Simulation summary

GeB39As37Te in No. 143, temperature: 300 by r2SCAN -> four-phonon contribution to the total scattering rate of heat-carrying phonons at 300 K (BTE, r2SCAN) 17.6 %, Λ at κ_cum/κ_L = 0.5 (r2SCAN phonon BTE, 300 K) 476.0 nm
Sc2O3 in No. 33, (120) face by r2SCAN -> surface energy σ 1.49 J m⁻²
Cs4Te3S3 in P21/m, (011) surface by r²SCAN+rVV10 -> surface energy σ 0.24 J m⁻²
Ta2O5 in No. 59 by HSE06 -> E_f -2.94 eV per atom; vs experiment: Ta2O5 (phase not stated): formation enthalpy -3.028 eV/atom (298 K, combustion calorimetry)
BaAl2VO6 in Cmc21 by r²SCAN+U -> density ρ 4.23 g/cm³, ΔE vs. competing phases 122 meV/atom
ScW2C3 in No. 194, wavelength: 633, thickness: 10 by PBEsol -> yellowness (b*) -6, CIELAB chroma 8, solar absorptivity of a planar surface 56 %, visible light transmittance of a film 10 nm thick 37 %, photon-energy span of the hyperbolic band 0.00 eV, reflectance difference between polarizations at 633 nm 2 points
Sr3PbHf4Ge4O20 in No. 5 by HSE06 -> calculated E_g (with SOC) 4.90 eV
Li2CaAs in No. 160 by r2SCAN -> volume per atom 21.2 Å3/atom
Cs3KGe in No. 217, (100) face by r2SCAN -> work function Φ 2.04 eV
Sc2ZrN3 in No. 194 by r2SCAN -> max. atomic moment 0.22 μ_B, μ_0M 0.00 T, modulus of the electron spin polarization P(E_F) 0.00 %, magnetic energy difference ΔE = E_other − E_FM (lowest-energy other order) -9 meV per magnetic atom
K6Ni3Si46 in Pm-3, no spin by HSE06 -> calculated band gap 0.00 eV
Ho4Sb3 in No. 139 by r²SCAN with the coupling to phonons -> linear specific heat coefficient at the r2SCAN level 10.46 mJ/(mol K²)
Ta3CuAl2C in No. 227 by r2SCAN -> E_f -0.53 eV per atom
ZrNbVWO10 in No. 3 by r²SCAN+rVV10 -> E_f -2.76 eV per atom
HfZr2C2 in No. 166 by r2SCAN -> r.m.s. velocity on the Fermi surface 2.95 10⁵ m/s, unscreened plasma frequency along a 2.92 eV, unscreened plasma frequency along b 2.92 eV, plasma frequency along the c axis 1.67 eV, ω_p,mid/ω_p,min 1.7
orthorhombic BeSiN2 in No. 33, (110) face by r2SCAN -> VBM depth below vacuum 5.49 eV
CuRhO2 in No. 194, (10-10) face by r²SCAN+U -> VBM depth below vacuum 5.19 eV
MgGa2Te2 in No. 141 by r²SCAN+rVV10 -> E_f -0.53 eV per atom
LaGaN2 in P21/c by r2SCAN -> density ρ 6.45 g/cm³, ΔE vs. competing phases 67 meV/atom, E_coh per atom 5.13 eV per atom
tetragonal β-Bi2O3, (101) face by r²SCAN+rVV10 -> surface energy σ 0.55 J m⁻²
V2Mo2O11 in No. 166 by r²SCAN+U, of the electrons alone, at long wavelengths -> n_max − n_min 0.302, refractive index (RI) 2.559
GaB4N5 in No. 119, temperature: 300, grain: 20 by r2SCAN -> κ_L along the highest-κ direction at 300 K (r2SCAN, BTE) 227.66 W/mK, mean κ_lat at 300 K with no phonon–isotope scattering (r2SCAN phonon BTE) 215.72 W/mK, four-phonon contribution to the total scattering rate of heat-carrying phonons at 300 K (BTE, r2SCAN) 1.3 %, Λ at κ_cum/κ_L = 0.5 (r2SCAN phonon BTE, 300 K) 136.1 nm, lattice thermal conductivity along the a axis at 300 K from the Boltzmann transport equation with r2SCAN 227.66 W/mK, κ_L along b at 300 K (r2SCAN, phonon BTE) 227.66 W/mK
LiBaIrF6 in No. 14 by r2SCAN -> total magnetic moment per atom 0.00 Bohr magnetons per atom
pyrochlore Gd2Sn2O7, temperature: 300 by Boltzmann equation in r²SCAN -> average relative linewidth ⟨Γ/ω⟩ at 300 K from the r2SCAN phonon Boltzmann equation 3.16 %, Wigner coherence term as a fraction of the total lattice thermal conductivity at 300 K (r2SCAN, Boltzmann transport) 10.42 %